the gas-phase reaction CoCp(CO) + B(OH)(OSiH3)2 → CoH(OB(OSiH3)2)Cp(CO), second reactant: a molecular model of boron's hydroxyl; surface modeled: silica / PW6B95-D3(BJ)//ωB97X-D3(BJ) (remark: not checked against measurements) / singlet TS enthalpy relative to isolated reactants (T = 298 K): 100.9 kJ mol⁻¹